{"compound": "rhombohedral perovskite LaAlO3", "system": "pair made of a calcium atom occupying a lanthanum lattice site and the oxygen vacancy", "method": "HSE06", "remark": "a level of Ca_La–v_O may be missing", "binding energy of the complex (Fermi energy at the valence band edge, > 0 is attractive) [eV]": 0.07, "binding energy of the complex (Fermi energy at mid-gap, > 0 is attractive) [eV]": 0.43, "binding energy of the complex (Fermi energy at the conduction band edge, > 0 is attractive) [eV]": -0.07}